Computed values

compound & space group & system & functional & remark & result & experiment \\
\hline
α-quartz SiO2 & P3221 & Hf on Si's site next to interstitial Na & r2SCAN & the host may rearrange around Hf_Si–Na_i(-1); the host may rearrange around Na_i(-1) & binding energy of the complex (Hf$_{\mathrm{Si}}^{0}$ + Na$_{\mathrm{i}}^{-}$ -> (Hf$_{\mathrm{Si}}$-Na$_{\mathrm{i}}$)$^{-}$, energy released on pairing) 1.09 eV & - \\
β′-Mg$_{9}$Si$_{5}$ & - & neutral silicon vacancy, in the silicon-rich limit, 4e position at fractional coordinates 0, 0, 0.1 & r2SCAN & - & unrelaxed E$_{form}$ 1.57 eV; total magnetic moment change ΔM 0.0 μB & - \\
zinc oxide ZnO & - & sodium–magnesium defect pair (Na$_{\mathrm{Zn}}$–Mg$_{\mathrm{Zn}}$) & HSE06 & a level of Mg_Zn–Na_Zn(0) may be missing & trap level E$_{t}$ − E$_{v}$ (0/-) 0.08 eV; trap depth E$_{c}$ − E$_{t}$ (0/-) 2.45 eV & - \\
chromium iridium boride Cr$_{2}$IrB$_{2}$ & Pnnm, orthorhombic & (100) facet, top layer Cr, then IrB$_{2}$ & r2SCAN & - & work function 4.66 eV & - \\
As$_{2}$Se$_{2}$S & R$\bar{3}$m, rhombohedral & - & r2SCAN+rVV10 & - & overall nucleus-to-nucleus thickness of the 2D sheet 6.24 angstrom; strain ε of the layer when freed from the bulk -0.2 %; interlayer distance in the bulk crystal 9.25 angstrom; distance of closest approach between atoms of different layers 3.71 angstrom & - \\
gadolinium phosphide GdP$_{5}$ & P2$_{1}$/m, monoclinic & (010) facet, top layer P, then P, P and P, from the bulk band edges & r2SCAN & - & ionization energy 5.30 eV & - \\
ZnInPS & R3m, rhombohedral & phosphorus vacancy & r2SCAN with HSE06 band edges & further charges may be stable & trap level E$_{t}$ − E$_{v}$ (+/0) 0.88 eV; trap depth E$_{c}$ − E$_{t}$ (+/0) 0.81 eV; trap level E$_{t}$ − E$_{v}$ (0/-) 1.31 eV; trap depth E$_{c}$ − E$_{t}$ (0/-) 0.38 eV & - \\
CaCN$_{2}$ & R$\bar{3}$m, rhombohedral & yttrium atom occupying a calcium lattice site & r2SCAN with HSE06 band edges & further charges may be stable & trap level E$_{t}$ − E$_{v}$ (+/-) 4.00 eV; trap depth E$_{c}$ − E$_{t}$ (+/-) 0.82 eV & - \\
Y$_{3}$Ru$_{0.75}$Rh$_{0.25}$ & Pnma, orthorhombic & random alloy & r2SCAN & - & mean first-shell distance R for Y–Ru pairs 2.95 angstrom; mean first-shell distance R for Y–Rh pairs 2.97 angstrom & - \\
Mn & P4132 & (100) surface, ending in 2 Mn over Mn & r2SCAN & - & work function 3.87 eV & Mn (bcc): work function = 4.1 eV \\
barium niobium oxide Ba$_{2}$Nb$_{2}$O$_{7}$ & Cmc2$_{1}$, orthorhombic & interstitial hydrogen & r2SCAN with HSE06 band edges & - & trap level E$_{t}$ − E$_{v}$ (+/0) 3.86 eV; trap depth E$_{c}$ − E$_{t}$ (+/0) 0.40 eV; trap level E$_{t}$ − E$_{v}$ (0/-) 3.99 eV; trap depth E$_{c}$ − E$_{t}$ (0/-) 0.26 eV & - \\
zinc selenide ZnSe & - & diffusion of interstitial magnesium, q=+2 & r2SCAN & - & migration barrier in all three dimensions 0.79 eV & - \\
GaP$_{0.745}$As$_{0.255}$ & F$\bar{4}$3m, cubic & random alloy & HSE06 & - & calculated SOC-corrected band gap 2.11 eV; calculated min. direct gap 2.40 eV; calculated band gap bowing parameter 0.20 eV & - \\
silver scandium selenide AgScSe$_{2}$ & P$\bar{3}$m1, trigonal & neodymium atom occupying a silver lattice site, under the most favorable growth conditions for the defect & r2SCAN with HSE06 band edges & further charges may be stable & E$_{form}$ at the VBM (q = +2) 0.14 eV; E$_{form}$ at the VBM (q = +1) 1.60 eV; E$_{form}$ at the VBM (q = 0) 3.10 eV & - \\
Cd4TeSe3 & Pmm2 & F on Te's site, in the growth that favours it most & r2SCAN+rVV10 with HSE06 band edges & further charges may be stable & E$_{form}$ at the VBM (q = +1) 0.26 eV; E$_{form}$ at the VBM (q = -1) 2.75 eV & - \\
indium phosphide InP & - & vacancy–silicon defect pair (V$_{\mathrm{In}}$–Si$_{\mathrm{In}}$) & HSE06 & Si_In–v_In can rearrange into a lower defect; v_In(0) can rearrange into a lower defect; the host may rearrange around v_In(0); v_In can rearrange into a lower defect & binding energy of the complex (neutral defects, energy released on pairing) 1.26 eV & - \\
tetragonal Mo5Si3 & I4/mcm & dilute Sr solute & r2SCAN & it replaces Mo & E$_{sol}$ at the solubility limit 4.23 eV; volume change ΔV 12.9 Å³ per solute atom & - \\
anhydrite (CaSO$_{4}$) & Cmcm, orthorhombic & lithium atom occupying a calcium lattice site, under the most favorable growth conditions for the defect & r2SCAN with HSE06 band edges & further charges may be stable & formation energy with the Fermi level at midgap -0.77 eV & - \\
C14 MgCo2 & P63/mmc & (10-10) surface, ending in Mg2Co over 2 Co & r2SCAN & - & direction-averaged surface stress (tensile positive) 1.0 N/m & - \\
aluminum oxide Al$_{2}$O$_{3}$ & - & diffusion of interstitial nitrogen, θ-phase, q=-1 & RPA+ on r2SCAN's orbitals & this method missed its lab check & diffusion barrier along [0 1 0] 0.93 eV & - \\
γ-MnS & - & (10$\bar{1}$0) facet, top layer MnS, then MnS, from the bulk band edges & r2SCAN & - & ionization energy 6.09 eV & - \\
Cd$_{4}$OS$_{3}$ & Pmn2$_{1}$, orthorhombic & nitrogen atom occupying an oxygen lattice site & r2SCAN with HSE06 band edges & - & ZPL (h⁺ capture at q = -1) 0.98 eV; E$_{rel}$ (h⁺ capture at q = -1) 0.28 eV; mean phonon energy E$_{ph}$ for capture of a hole by the -1 charge state 25 meV; lower bound on the HR factor for hole capture at charge -1 11.0; ΔE$_{b}$ (classical, nonradiative hole capture, q = -1) 0.44 eV; photoluminescence peak energy for radiative recombination of a valence-band hole with the defect in charge state -1 0.70 eV & - \\
ordered Hf$_{0.5}$Zr$_{0.5}$O$_{2}$ & Pc, monoclinic & strontium–aluminum defect pair (Sr$_{\mathrm{Hf}}$–Al$_{\mathrm{Hf}}$), alloy with ordered site occupancy & r2SCAN & the host may rearrange around Al_Hf–Sr_Hf(0); the host may rearrange around Al_Hf–Sr_Hf(-1) & trap level E$_{t}$ − E$_{v}$ (0/-) 0.15 eV & - \\
C4H6DyFO6 & C2/m & (001) surface, ending in 2 H over O and 2 O & r2SCAN+rVV10 & - & displacement of surface hydrogen atoms away from the middle of the slab -0.23 angstrom & - \\